Computed values

Task: estimate the r²SCAN+rVV10 result for Pca2₁ Hf0.5Zr0.5O2 with 6.25% Mg on cation sites, compensated by vacancies on 3.12% of O sites ((001) film, in-plane biaxial strain 0%, a single quasi-random Hf15Zr15Mg2O62 configuration) (remark: not checked against measurements).
Answer: a-axis length 5.220 Å, cell length b 5.045 Å and c-axis length 5.078 Å

Q: What does scalar-relativistic ωB97M-V give for an isolated system of one neutral nickel atom and one neutral germanium atom (lowest potential curve found, separated-atom asymptote set to zero) (remark: not checked against measurements)?
A: The energy relative to the separated atoms at R = 1.2 Å is 34.40 eV, the energy relative to the separated atoms at R = 1.3 Å is 20.45 eV, the energy relative to the separated atoms at R = 1.4 Å is 11.58 eV, the energy relative to the separated atoms at R = 1.5 Å is 6.033 eV, the energy relative to the separated atoms at R = 1.6 Å is 2.575 eV and the energy relative to the separated atoms at R = 1.8 Å is -0.755 eV.

Task: estimate the scalar-relativistic CCSD(T) result for an isolated system of one neutral indium atom and one neutral cesium atom (lowest potential curve found, separated-atom asymptote set to zero) (remark: not checked against measurements).
Answer: energy relative to the separated atoms at R = 1 Å 313.1 eV, energy relative to the separated atoms at R = 1.1 Å 203.5 eV, energy relative to the separated atoms at R = 1.2 Å 135.7 eV, energy relative to the separated atoms at R = 1.3 Å 92.80 eV, energy relative to the separated atoms at R = 1.4 Å 64.74 eV and energy relative to the separated atoms at R = 1.5 Å 45.80 eV

Q: What does r²SCAN give for an H atom (of a hydroxyl; nearest O at 0.996 and 1.67 Å; its O has Ga at 1.86 Å (which has 4 O), Ga at 1.92 Å (6 O)) at interstitial H (charge +1; as a hydroxyl; nearest metals Ga at 2.3 Å, Ga at 2.4 Å, Ga at 2.6 Å, Zn at 2.7 Å and In at 2.7 Å) in amorphous In-Ga-Zn oxide (In:Ga:Zn = 2:2:1) (remark: such values missed their lab check, which had only other elements; a learned potential made the glass)?
A: The electric quadrupole coupling constant C_Q of the ²H nucleus is 0.197 MHz and the EFG tensor asymmetry is 0.10.